With LAK + a wind-force scattering model, we obtain for the Hf solute–vacancy exchange jump into a neighboring Ag site of Ag in Fm-3m (d = 2.9 Å, Δ(x, y, z) = (0, 0.5, 0.5) in fractional coordinates) (remark: the same calculation in r2SCAN missed its lab check) an electron-wind parameter K = ρZ_wind for I ∥ jump vector, counted negative when the wind drives the atom along the electron flow of -589 μΩ·cm.
With r2SCAN with semicore states, we obtain for an O atom (bonded to 2 Ga and 1 Zn at 1.82 to 1.91 Å) in amorphous 1:1:2 indium-gallium-zinc oxide (defect-free quenched configuration #1) (remark: such values missed their lab check; a learned potential made the glass) a ¹⁷O quadrupolar coupling constant C_Q of 5.99 MHz.
Calculations on polar orthorhombic (Pca21) ZrO2 with Ba on 6.25% of the cation sites and compensating vacancies on 3.12% of the O sites ((001) film at 0% biaxial strain, one quasi-random Zr30Ba2O62 cell) with LDA (remark: not checked against measurements) yield a mean strain-clamped static permittivity, electronic plus ionic of 25.4, a static dielectric constant normal to the film at fixed strain of 28.3, a mean electronic dielectric constant of 5.43, a static k value along the long a-axis at fixed strain of 22.3, a b-axis static k value at fixed strain of 25.6 and a static k value along the polar c axis at fixed strain of 28.3.
With HSE06, we obtain for a substitutional titanium impurity at the hafnium site complexed with hydrogen at an interstitial site in ordered Hf0.5Zr0.5O2 in Pc (ordered alloy, lowest-energy configuration for each charge state) (remark: the supercell may bias an open shell's anisotropy; not checked against measurements) a lowest eigenvalue of the elastic dipole tensor in charge state 0 (positive for lattice expansion) of -3.2 eV, an intermediate principal elastic dipole component, charge 0 (sign convention: positive = expansive) of -0.3 eV and a maximum eigenvalue of the elastic dipole tensor Pij for q = 0 (positive = expansive) of 2.3 eV.
With harmonic transition-state theory on optB88-vdW//rev-vdW-DF2, we obtain for the reaction H2* + Cl* → HCl* + H* on Si/Ti-terminated C54-TiSi2(131) (axes a < b < c) (remark: the same calculation in rev-vdW-DF2 missed its lab check on barriers; freeing the products takes more than this barrier; a reactant or product has no intact minimum) a base-10 logarithm of the per-site forward rate constant in s⁻¹ at 200 °C and unit coverages of -4.9, a base-10 logarithm of the per-site forward rate constant in s⁻¹ at 300 °C and unit coverages of -2.0 and a base-10 logarithm of the per-site forward rate constant in s⁻¹ at 400 °C and unit coverages of -0.1.
With PBE0-D3(BJ) on r2SCAN+rVV10 geometries, we obtain for the reaction Si-O + H2O → Si-OH + H-O of one molecule with one Si-O bond in Si32C16O48H32 supercell representing OSG (SiCOH) with one CH2 bridge per three oxygen bridges (single 1.63 Å bond picked for low TS energy, attacked Si 4-fold coordinated by O, leaving O 2-fold coordinated by Si, bond angle at that O 134°) (remark: barely checked against measurements; the glass is a bond-switching model; probably about 0.2 eV too low, to judge by coupled cluster on molecules) a saddle-point energy (isolated molecule + pristine glass taken as zero) of 0.94 eV and a ΔE‡ relative to the molecule's lowest minimum beside the bond of 1.45 eV.
With PBEsol on HSE06 geometries, we obtain for interstitial Ta in beta-Si3N4 in P63/m (charge +2, spin 3/2, about S6 symmetry) a total net spin on nitrogen atoms of 0.59 electrons, a total net spin on silicon atoms of 0.28 electrons and a total net spin on tantalum atoms of 2.12 electrons.
With harmonic transition-state theory on RPBE//rev-vdW-DF2, we obtain for the reaction Al(CH3CH(CH2)CH3)2(Cp)* → Al(CH3CH(CH2)CH3)(Cp)* + CH3CH(CH2)CH3* on Al-terminated θ-CuAl2(001) (remark: the reactant is unbound in this method, so this means little) a decadic logarithm of the forward rate coefficient in s⁻¹ at 200 °C of 10.4, a decadic logarithm of the forward rate coefficient in s⁻¹ at 300 °C of 10.9 and a decadic logarithm of the forward rate coefficient in s⁻¹ at 400 °C of 11.3.